Crystal & Space group & Case & Theory & Result \\
\hline
Cd1 Hg2 Se5 Zn2 & R3m & R3m configuration, 12% heteroatomic pairs & r²SCAN & volumetric mass density 6.479 g/cc; avg. NN distance r$_{NN}$ 2.545 angstrom; unit cell dimension a 4.209 angstrom; c-axis length 104.2 angstrom \\
Nb1 O6 Ta1 V1 & Cm & parallel spins & WC & net magnetization 0.3 Bohr magnetons per atom \\
Mo1 Nb1 Te8 W2 & P3m1 & - & rVV10 & C33 48.74 GPa; C44 15.66 GPa; Poisson's ratio ν$_H$ in the Hill approximation 0.239 \\
SnGe3C6 & Imm2 & - & MS0 & density of states within about 0.2 eV of the Fermi energy 0.128 states/eV per atom \\